Simulation summary

PET-OMat-S+D3(BJ) (machine-learned potential) predicts that MoW2Se3Te3 (Cm) has an atomic volume of 22.0 A^3/atom.
DFT-PBE predicts that Co2Ni2CuPd3 (Pmm2) has an atomic volume of 12.8 A^3/atom.